Simulation summary

## VWNi2 (P-1)
r²SCAN results
remark: the magnetic order is undecided
site magnetic moment (max.): 0.31 Bohr magnetons
volume magnetization μ_0M: 0.01 T

## trigonal Hf2ZrTaFe8 (P3m1)
r²SCAN results
site magnetic moment (max.): 2.60 Bohr magnetons
volume magnetization μ_0M: 1.03 T
abs(P(E_F)): 16 %
ferromagnetic stabilization energy relative to the lowest competing magnetic order: 43 meV per magnetic atom

## orthorhombic Mg4Ni2TcO8 (Pmmn)
r2SCAN+U results
site magnetic moment (max.): 1.71 Bohr magnetons
volume magnetization μ_0M: 0.00 T
ferromagnetic stabilization energy relative to the lowest competing magnetic order: -30 meV per magnetic atom

## trigonal InNbTe3 (P3)
r2SCAN+rVV10 results
remark: the magnetic order is undecided
site magnetic moment (max.): 0.46 Bohr magnetons
volume magnetization μ_0M: 0.02 T
abs(P(E_F)): 21 %
ferromagnetic stabilization energy relative to the lowest competing magnetic order: 0.0 meV per magnetic atom

## orthorhombic NiScAlS4 (Pnma)
r2SCAN+rVV10 results
site magnetic moment (max.): 1.45 Bohr magnetons
volume magnetization μ_0M: 0.00 T
ferromagnetic stabilization energy relative to the lowest competing magnetic order: -3 meV per magnetic atom

## Cu2Ni2O5 (C2/c)
r2SCAN+U results
site magnetic moment (max.): 1.61 Bohr magnetons
volume magnetization μ_0M: 0.00 T
ferromagnetic stabilization energy relative to the lowest competing magnetic order: -38.7 meV per magnetic atom

## CaFe2O4-type NaCrTiO4
r2SCAN+U results
remark: the magnetic order is undecided
site magnetic moment (max.): 2.43 Bohr magnetons
volume magnetization μ_0M: 0.49 T
ferromagnetic stabilization energy relative to the lowest competing magnetic order: -1 meV per magnetic atom

## hexagonal Sc2MnCo3 (P63/mmc)
rev-vdW-DF2 results
remark: the magnetic order is undecided
site magnetic moment (max.): 1.74 Bohr magnetons
volume magnetization μ_0M: 0.29 T
abs(P(E_F)): 22 %
ferromagnetic stabilization energy relative to the lowest competing magnetic order: 4 meV per magnetic atom